Calculated properties

Crystal  Space group  Case  Theory  Minimum optical phonon frequency ω_min at the Γ point (imaginary modes negative) [1/cm]
potassium tetrachloropalladate(II) (K2PdCl4)  #123  under biaxial strain of +0.75% in the (001) plane  rev-vdW-DF2  82.87
L12 Cu3Ag  -  +2% biaxial strain in (001), no Poisson relaxation  PET-OMat-S (machine-learned potential)  106.4
tetragonal tungsten trioxide  #129  -3% biaxial strain in (001), no Poisson relaxation  DFT (PBEsol)  -174.8
CdCuAl2  #164  -  DFT (PBE)  70.31
In3GaN3As  P3m1  +1% biaxial strain in the (11-20) plane  DFT (PBEsol)  24.75
Ti6GaPb  #187  -  PET-OMat-S (machine-learned potential)  95.96
ordered Sn0.5Ge0.5  #12  under biaxial strain of +1.5% in the (010) plane  GFN1-xTB (tight binding)  35.12
ordered Sn0.25Ge0.75  #164  under biaxial strain of +1.6% in the (0001) plane  DFT (PBEsol)  36.34
ZrSnO4  #65  under biaxial strain of -1% in the (010) plane  DFT (PBEsol)  100.7
IrCo2  #15  -  MACE-MPA-0 (machine-learned potential)  106.7
copper gallium sulfide (CuGaS2)  #194  -  MACE-MPA-0 (machine-learned potential)  21.43
Si3Ge5  P-43m  +1% biaxial strain in the (001) plane  Tersoff (force field)  167.6
ordered Si0.5Ge0.25Sn0.25  #156  under biaxial strain of -1.5% in the (0001) plane  DFT (PBE)  55.06
silver copper sulfide (AgCuS)  #63  under biaxial strain of -1.5% in the (001) plane  DFT (PBE)  39.13
W2MoSi6  #21  under biaxial strain of +1.5% in the (001) plane  DFT (PBEsol)  153.5
zinc germanium nitride (ZnGeN2)  #160  in the ZnSiN2 lattice  PBE+D3(BJ)  102.0